Simulation summary

Formula, Symmetry, Theory, Remark, Bulk over shear modulus, Longitudinal sound speed [km/s], Transverse sound speed [km/s], Mean sound speed [km/s], Debye temperature [K], Minimum lattice thermal conductivity [W/(m K)]
Y2RuPdAl4, Amm2, r2SCAN, "metallic, and in good metals electrons carry most of the heat", 2.23, 5.19, 2.75, 3.07, 343, 0.83
cuspidine (Ca₄Si₂O₇F₂), -, r2SCAN, -, 1.81, 7.37, 4.15, 4.62, 577, 1.5
SrCa₃Pd₄, P4/mmm, r2SCAN, "metallic, and in good metals electrons carry most of the heat", 2.70, 3.82, 1.90, 2.13, 225, 0.53
Ba₈AgBi₅, I4̄, r2SCAN+rVV10, -, 1.66, 2.72, 1.57, 1.75, 149, 0.27